Simulation summary

We ran r2SCAN on r2SCAN+rVV10 geometries on a surface O atom (bonded to 2 Hf, and to Hf of the adsorbate; level with the adsorbate-free surface's top heavy atom) beside the adsorbed product of the step HfCl4 → HfCl3* + Cl* on bare monoclinic HfO2(-111) (coverage 0.76 per nm²) (remark: the product may have lower forms) and found that its Q_Bader of O (ground state) is -1.25 e and its Bader charge of O with the core hole (hole charge included) is -0.77 e. We ran r2SCAN on r2SCAN+rVV10 geometries on a surface O atom (bonded to Si, and to B of the adsorbate; 0.3 Å below the adsorbate-free surface's top heavy atom) beside the adsorbed product of the step B-O-H* + Hf(NMe2)4 → B-O-Hf(NMe2)3* + HNMe2 (earlier: BCl3 binds at O-H and loses Cl as HCl, then H2O replaces the grafted group's Cl with OH, releasing HCl (twice)) on OH-terminated α-cristobalite SiO₂(101) bearing 4.9 single Si–OH groups per square nanometer (0.61 nm⁻² coverage) (remark: the product may have lower forms) and found that its Q_Bader of O (ground state) is -1.61 e and its Bader charge of O with the core hole (hole charge included) is -0.90 e.